DFT results

Calculations on Zr₅Pb₃Te (P6₃/mcm, hexagonal) with DFT-r2SCAN yield a shear modulus of 57 GPa and a Young's modulus of 144 GPa. With DFT-HSE06, we obtain for SrCoOSe (P6₃mc, hexagonal) a calculated band gap of 3.2 eV. Calculations on Gd5MgAl4 (P4/mmm) with DFT-r2SCAN yield a density of 6.15 g/cm³, an energy above competing phases of 60 meV/atom, a cohesive energy of 3.96 eV/atom and a states at Fermi level of 0.50 per eV per atom. Calculations on the (10-11) surface of Y5Ge3N (P63/mcm) with r2SCAN+rVV10 yield a surface energy of 1.5 J/m². Calculations on the (111) face of Sr₈Cr₇O₂₈(SO₄) (P1, triclinic) (no spin) with DFT-r2SCAN yield a surface energy of 0.4 J/m². With DFT-r2SCAN, we obtain for Ti₃₆O (P-3m1, trigonal) (no spin) an energy of formation of -0.1 eV per atom. Calculations on In₈Ga₇Al₁₆RuO₄₈ (C2, monoclinic) with DFT-r2SCAN yield a bulk modulus of 121 GPa. Calculations on Ca2CoNi2As3 (Immm) with DFT-r2SCAN yield a density of 5.82 g/cm³, an energy above competing phases of 41 meV/atom, a cohesive energy of 4.09 eV/atom and a states at Fermi level of 0.49 per eV per atom. Calculations on Gd₁₂BiNb₃O₂₈ (C2/m, monoclinic) with DFT-r2SCAN (remark: the magnetic order is undecided) yield a largest atomic moment of 6.88 μB, a magnetisation of 0.54 T and a lead of parallel spins over the best other order of -2 meV per magnetic atom. With DFT-r2SCAN, we obtain for PdTe₅ (P2/m, monoclinic) a net moment of 0.0 μB per atom. Calculations on a neutral indium vacancy (V_In) in Zr₇In₃N₂ (Cmmm, orthorhombic) with DFT-PBEsol yield a change of the net moment by a vacancy of 0.00 μB. With r2SCAN+rVV10, we obtain for Mg₂GeSe₄ (Pnma, orthorhombic) a shear modulus of 26 GPa and a Young's modulus of 67 GPa. Calculations on K₃TaTe₂Se₂ (Pnma, orthorhombic) with DFT-r2SCAN yield a density of 3.98 g/cm³, an energy above competing phases of -11 meV/atom and a cohesive energy of 3.68 eV/atom. With r2SCAN, against HSE06's band edges, we obtain for yttrium-site sodium (Na_Y) in YWN₃ (C2/c, monoclinic) a defect's donor level, below the conduction-band bottom of 2.44 eV, a defect's acceptor level, above the valence-band top of 0.93 eV and a defect's deepest level, from the nearer band edge of 0.93 eV. Calculations on ReMnIr6 (P-6m2) with DFT-r2SCAN yield a largest atomic moment of 3.57 μB, a magnetisation of 0.00 T, a size of the spin polarisation at Fermi level of 0.00 % and a lead of parallel spins over the best other order of -68 meV per magnetic atom. With the RPA on formation and cohesion (on r2SCAN's orbitals), we obtain for Y2Cu2Ag (Cmmm) a formation energy by the RPA of -0.29 eV per atom and a cohesive energy by the RPA of 3.85 eV per atom. Calculations on Hf₁₅AuC₈N₈ (P1, triclinic) with DFT-r2SCAN yield a shear modulus of 170 GPa and a Young's modulus of 415 GPa. With r2SCAN+rVV10, we obtain for In2BiSe (P-3m1) a density of 6.37 g/cm³, an energy above competing phases of 93 meV/atom, a cohesive energy of 2.87 eV/atom and a states at Fermi level of 0.01 per eV per atom. Calculations on interstitial H in L12 ScPd3 (Pm-3m) with DFT-r2SCAN yield a binding energy of one added H atom of 0.31 eV, a volume that one added H atom takes up of 2.3 Å³ and a change of the cell's net moment with one H atom added of 0.00 μB. With DFT-r2SCAN, we obtain for ZrWTc₂ (Fm-3m, cubic) a bulk modulus of 251 GPa. Calculations on Bi₂O₂Se (bismuth oxyselenide) (I4/mmm, tetragonal) with DFT-r2SCAN yield a density of 9.42 g/cm³, an energy above competing phases of -49 meV/atom and a cohesive energy of 3.58 eV/atom. With DFT-HSE06, we obtain for Sr₂MnZrO₆ (Fm-3m, cubic) a net moment of 0.0 μB per atom. With r2SCAN+rVV10, we obtain for FeCo₇ (Fm-3m, cubic) a volume of 11 Å³ per atom. Calculations on L12 NbZn₃ with DFT-PBEsol yield a net moment of 0.0 μB per atom. Calculations on NaLa16Cu15Sb32 (I-42m) with DFT-r2SCAN yield a net moment of 0.0 μB per atom. With DFT-r2SCAN, we obtain for a sulfur interstitial (Sᵢ) in Mg₂C₃ (magnesium sesquicarbide) (C2/m, monoclinic) (remark: for that concentration alone) a binding energy of one added S atom of -1.86 eV. With DFT-r2SCAN, we obtain for the LaNiGeH (103) surface (P4/nmm, tetragonal) (no spin) a surface energy of 1.1 J/m². Calculations on Ti7MoN8 (Fm-3m) with r2SCAN+rVV10 yield a density of 5.94 g/cm³, an energy above competing phases of 28 meV/atom, a cohesive energy of 6.74 eV/atom and a states at Fermi level of 0.40 per eV per atom. With an optimally tuned hybrid (PBE-based), we obtain for K₃ReN₃ (P2₁/c, monoclinic) a tuned share of exact exchange at short range of 24.9 % and a spread of the Wannier function that it's tuned on of 5.01 Å². Calculations on UPt2Si (Pnma) with DFT-r2SCAN yield a bulk modulus of 155 GPa. With r2SCAN+rVV10, we obtain for chalcopyrite GaAlN₂ a net moment of 0.0 μB per atom. Calculations on InBi (indium bismuthide) (P4/nmm, tetragonal) (scheme: MBD-FI, parts: layers) with HSE06+TS (on r2SCAN+rVV10's structures) yield an exfoliation energy in HSE06+TS of 43.0 meV/Å².